DFT (PBEsol) gives EuBi3 [P4/mmm] (+1.5% biaxial strain in the (001) plane, other dimensions held) (remark: doubtful: the k-mesh, or the interpolation on it, may be too coarse) a mean distance to the nearest neighbour of 3.513 Å, a shortest distance from Bi to its first shell of neighbours of 3.513 Å and a longest distance from Bi to its first shell of neighbours of 3.516 Å.